{"compound": "gaseous Ru(PF3)5", "system": "name: pentakis(trifluorophosphine)ruthenium", "method": "B2GP-PLYP-D3(BJ)//ωB97X-D3(BJ)", "remark": "not checked against measurements", "vertical ionization energy [eV]": 9.38, "adiabatic ionization energy [eV]": 8.01, "adiabatic electron affinity [eV]": 1.34, "anion vertical detachment energy [eV]": 3.15}
{"compound": "reaction cyclo[C(CH3)N(CH3)SiN(CH3)]* → SiN(C(CH3)(NCH3))(CH3)* on Ni/Si-terminated NiSi(010) (axes b < a < c)", "method": "optB88-vdW//rev-vdW-DF2", "remark": "not checked against measurements", "reaction energy (each species adsorbed separately) [eV]": -0.44}
{"compound": "MgO", "space_group": "Fm-3m", "system": "interstitial H, net spin 1 μB at charge 0 and 0 μB at charge -1", "method": "DD-r2SCAN", "remark": "one charge is never the lowest (negative U)", "mass-weighted displacement ΔQ between the charge states (0/-1) [amu^½ Å]": 1.87, "largest displacement of an atom between the charge states (0/-1) [Å]": 0.17}
{"compound": "ordered Hf₀.₅Zr₀.₅O₂", "space_group": "Pc, No. 7", "system": "pair made of Ga substituting for Hf and Sr substituting for Hf, polar orthorhombic phase, Hf and Zr in alternate (001) planes, charge -3, atom: Ga with 5 O at 1.89 to 2.28 Å, part of the defect", "method": "PBEsol ΔSCF on r2SCAN geometries", "remark": "such values missed their lab check, which had only other elements", "core-level Ga 2p binding-energy shift (relative to Ga on Hf's site at charge -1) [eV]": -0.22}
{"compound": "cleavage of the Ge–Ge bond in GeH₂(GeH₃)-GeH₃ (Ge cluster model) by HF in aqueous solution", "system": "4 further explicit waters, etchant at 1 mol/L, direct path with no adduct", "method": "PBE0-D3(BJ)/SMD//B3LYP-D4", "remark": "this method missed its lab check; the change with temperature is unreliable; a structure keeps a stray imaginary mode; ωB97M-V's barriers for Ge and SiGe are far above those from measured etch rates", "log10 of the Eyring rate per bond in s⁻¹ (80 °C, 1 mol/L of etchant)": -11.9}
{"compound": "the aqueous cleavage of the Si-Ge bond of SiF3-Ge(SiH3)3 (a cluster model of SiGe) by F⁻", "system": "3 further explicit waters, etchant at 1 mol/L, associative path", "method": "PBE0-D3(BJ)/SMD//B3LYP-D4", "remark": "this method missed its lab check; rough, as its top isn't a saddle; ωB97M-V's barriers for Ge and SiGe are far above those from measured etch rates", "Gibbs energy barrier at 25 °C (largest rise from the reactants or any minimum reached first) [kJ/mol]": 33.6, "log10 of the Eyring rate per bond in s⁻¹ (25 °C, 1 mol/L of etchant)": 6.9}
{"compound": "α-Al₂O₃(0001) after chlorination, bearing 5.1 terminal Cl and 5.1 bridging OH per nm²", "system": "reaction O-H* + Hf(NEtMe)4 → O-Hf(NEtMe)3* + HNEtMe (first ligand exchange), 1.37 nm² cell", "method": "HSE06-D3(BJ)//r2SCAN+rVV10", "remark": "r2SCAN+rVV10 missed its lab check on barriers; other bonds change too", "activation barrier (from an intermediate) [eV]": 2.04, "transition-state energy (relative to the separated reactants) [eV]": 0.54, "reverse barrier (from an intermediate) [eV]": 2.95}
{"compound": "IrCl₃···CH₃CH₂I precursor complex on the gas-phase oxidative-addition pathway to Ir(C₂H₅)Cl₃I", "system": "triplet", "method": "ωB97M-V//ωB97X-D3(BJ)", "remark": "not checked against measurements; strong spin-orbit coupling is left out", "enthalpy at 298 K relative to the separated reactants [kJ/mol]": -113.9}
{"compound": "clean RuO₂(110)", "system": "ordered monolayer of the carboxylic acid C19H38O2 (R-COOH → RCOO* + H*, R = octadecyl, H* on a surface anion), 3.4 molecules per nm², 2 per cell", "method": "rev-vdW-DF2", "remark": "this kind of calculation missed its lab check; r2SCAN+rVV10's magnetism here may be an artefact; without spin, though the layer may be magnetic", "monolayer thickness (from the uncoated surface's top atom to the molecules', not counting H) [Å]": 15.4}
{"compound": "amorphous Si2N2O with 1.7 NH2, 3.4 OH and 3.4 NH per nm²", "system": "Cl atom (bonded to Zr; one of 4 alike) of intact adsorbed ZrCl4, coverage 0.85 per nm²", "method": "HSE06 ΔSCF on r2SCAN+rVV10 geometries", "remark": "its lab check passed, but had no case like this; one small patch, and a learned potential made the glass; the surface is metastable, as it has a lower form", "core-level Cl 2p3/2 binding energy (from the vacuum level of the adsorbate-free surface, calibrated to one measured line) [eV]": 203.64}
{"compound": "substitutional Ag on one Al site 5.7 Å below the Al-terminated NiAl(100) surface", "method": "r2SCAN+rVV10 on rescaled rev-vdW-DF2 geometries", "remark": "the same calculation in rev-vdW-DF2 missed its lab check on pure metals; the clean slab may be magnetic", "substitution energy (Ag taken from solid Ag, Al returned to solid Al) [eV]": 1.99}
{"compound": "perovskite CaTiO3 with 2 K for Ca and 2 Ta for Ti in 8 formula units", "system": "one quasi-random cell, stress-free, space group Cc, pseudocubic axes a ≤ b ≤ c", "method": "PBEsol on r2SCAN+rVV10 geometries", "remark": "not checked against measurements", "mean Born effective charge of K along a [e]": 1.19, "mean Born effective charge of K along b [e]": 1.19, "mean Born effective charge of K along c [e]": 1.15, "mean Born effective charge of Ca along a [e]": 2.47, "mean Born effective charge of Ca along b [e]": 2.47, "mean Born effective charge of Ca along c [e]": 2.55}
{"compound": "amorphous Ga-Zn oxide (Ga:Zn = 1:1)", "system": "Ga atom (bonded to 4 O; 3.14 Å from the defect) at an O vacancy holding two H (charge 0; as two H on metals; the missing O was bonded to 2 Ga and 1 Zn; nearest metals Ga at 1.8 Å, Zn at 2.0 Å, Zn at 3.0 Å, Zn at 3.1 Å and Ga at 3.2 Å)", "method": "HSE06 on r2SCAN geometries", "remark": "such values missed their lab check; a learned potential made the glass; includes a lasting rearrangement of the glass", "quadrupole coupling C_Q of ⁷¹Ga [MHz]": 18.8}
{"compound": "monoclinic ZrO2", "space_group": "P21/c", "system": "Al on Zr's site next to N on O's site, charge -1, spin 1/2, on the O site with 3 Zr at a mean 2.09 Å, about C1 symmetry, nucleus: Al with 5 O at 1.86 to 2.10 Å and 1 N at 2.00 Å, part of the defect, 2.0 Å from the atom with the most spin", "method": "hybrid DFT (HSE06)", "remark": "this charge is never the stable one; the isotropic part lacks core polarization", "isotropic ²⁷Al hyperfine coupling a [MHz]": -33.2, "axial ²⁷Al hyperfine coupling b (A∥ = a + 2b) [MHz]": 0.61}
{"compound": "hexagonal wurtzite GaN with 4.17% anion-site P doping", "system": "stress-free, Ga48P2N46 cell, lowest unconstrained path found for polarization reversal in 48 formula units", "method": "r2SCAN+rVV10", "remark": "not checked against measurements", "switching barrier [meV per formula unit]": 118.0}
{"compound": "all-amorphous Al₂O₃-on-InGaZnO₄ stack", "system": "Al atom (bonded to 5 O at 1.80 to 2.00 Å; bonded to the added O; 3.5 Å into the amorphous Al2O3 from the interface) at interstitial O (charge -2; 1.8 Å into the amorphous Al2O3 from the interface) in a stack", "method": "hybrid DFT (HSE06)", "remark": "one small model of the interface; includes a wider rearrangement of the stack; atoms move off their sites", "intrinsic-atomic-orbital (IAO) charge of Al (ground state) [e]": 1.30}
{"compound": "the gas-phase protolysis Cu(dmap)2 + HN(CH3)2 → Cu(N(CH3)2)(dmap) + Hdmap", "system": "Hdmap: 1-dimethylamino-2-propanol, dmap: 1-dimethylamino-2-propoxide", "method": "r2SCAN-D4//ωB97X-D3(BJ)", "remark": "the same calculation in ωB97M-V missed its lab check on activation energies; the saddle lies below the separated products", "activation enthalpy at 298 K (from separated reactants, doublet path) [kJ/mol]": 33.5}
{"compound": "Pca2_1 HfO₂ (111) slab in vacuum (6 cation layers)", "system": "polar axis c, with 1 × (OH⁻ added on the positive face and H⁺ added on the negative face), doped with 1 Si for Hf per 45 Å² cell, dopants in the outermost cation layer at the polarization's positive face", "method": "r2SCAN+rVV10", "remark": "not checked against measurements", "mean effective coordination number of Si": 3.9, "mean bond length of Si [Å]": 1.643, "mean Bader charge of Si [e]": 3.20, "mean change in the bond vectors far from the dopants [Å]": 0.01}
{"compound": "one V atom on free-standing monolayer 1T-SnS2 with one S vacancy in the upper face", "method": "r2SCAN+rVV10", "remark": "this method missed its lab check; a lower state that displaces an atom of the sheet isn't counted", "binding energy (at its deepest site, against the free atom, positive if bound) [eV]": 6.21, "energy relative to bulk V (at its deepest site) [eV]": -1.30, "energy relative to an adatom on the pristine sheet (at its deepest site) [eV]": -1.70}
{"compound": "additional tungsten atom in the amorphous GeSe matrix", "system": "charge +5, Fermi level at mid-gap, mean over cells' lowest sites", "method": "DD-PBE0 on r2SCAN geometries", "remark": "not checked against measurements; a learned potential made the glass", "solution energy (against a free W atom) [eV]": -4.76}
{"compound": "CH3 adsorbed on Al-terminated Al3Ti(110) precovered with 6.4 I per nm²", "system": "1.4 nm² cell", "method": "rev-vdW-DF2", "remark": "this method missed its lab check on clean surfaces; an adsorbed state may be short-lived; the layer has a lower arrangement that the search missed", "adsorption energy (negative if bound) [eV]": -1.20}
{"compound": "a-In-Ga-Zn-O (In:Ga:Zn = 5:1:6) containing an Cl_i defect", "system": "mean over sites", "method": "HISS", "remark": "a learned potential made the glass; not checked against measurements; a lower hop is often missed; one hop doesn't show how mobile it is", "lowest single-hop barrier (charge -1, Cl moves to another place) [eV]": 1.59}
{"compound": "insertion reaction MoCl₅ + SiHCl → Mo(SiHCl₂)Cl₄ in the gas phase", "method": "ωB97X-D3(BJ)", "remark": "an atom bridges the metal and another atom in the product", "reaction entropy at 298 K and 1 bar [J/(mol K)]": -171.6, "zero-point contribution to the reaction enthalpy [kJ/mol]": 11.6}
{"compound": "transition state of the gas-phase ligand exchange Mo(N(CH3)2)4 + AlH3 → MoH(N(CH3)2)3 + AlH2(N(CH3)2)", "system": "singlet path, step 2 of 2", "method": "ωB97X-D3(BJ)", "magnitude of the imaginary frequency [cm-1]": 71, "Mo-Al distance (additional bond between the two reactants) [Å]": 2.77, "Mo-Al Mayer bond order (additional bond between the two reactants)": 0.35, "total Hirshfeld charge on the first reactant's atoms [e]": 0.20}